DFT results

fluorinated wurtzite ZnO(0001), with 5.6 bridging F per nm², recoil ejection of F from the surface, outward normal impulse on the fluorine atom, bound to the surface via 3 zinc neighbors and recessed 0.01 Å from the highest atom, recoil energy 5.553 eV, one trajectory in a 1.08 nm² cell at 0 K / r2SCAN molecular dynamics (remark: the fragment may still share charge with the slab where its flight was stopped) / force pulling the F back (at 7.32 fs): 2.13 eV/Å / force pulling the F back (at 15.45 fs): 2.26 eV/Å / force pulling the F back (at 23.26 fs): 1.86 eV/Å / force pulling the F back (at 34.26 fs): 1.08 eV/Å / force pulling the F back (at 46.98 fs): 0.57 eV/Å